First-principles data

delta-TiH$_2$; PBEsol; a-axis length: 4.375 Å; D$_{calc}$: 3.957 g/cm³; average nearest-neighbor distance: 1.894 Å; average distance between Ti and its 8 nearest neighbours: 1.894 Å; vs lab value: a = 4.44 Å (fcc, made by self-propagating combustion synthesis, X-ray diffraction), density = 3.752 g/cm³ (fcc)